GeMgO8P2 (C2/m) was studied in HSE, where its lattice thermal conductivity along a at 300 K by the Boltzmann equation in HSE06 equals 6.99 W/(m K), its lattice thermal conductivity along b at 300 K by the Boltzmann equation in HSE06 equals 9.17 W/(m K), its lattice thermal conductivity along c at 300 K by the Boltzmann equation in HSE06 equals 3.91 W/(m K), its free path beyond which half of the heat is carried at 300 K by the Boltzmann equation in HSE06 equals 20.1 nm, its mean lattice thermal conductivity with one isotope of each element at 300 K by the Boltzmann equation in HSE06 equals 6.78 W/(m K) and its share of the heat-carrying phonons' scattering that is by four-phonon collisions at 300 K by the Boltzmann equation in HSE06 equals 12.7 %.
Ga4Sb2SnTe (I-4) was studied in r²SCAN, where its electronic permittivity by r2SCAN equals 15.93.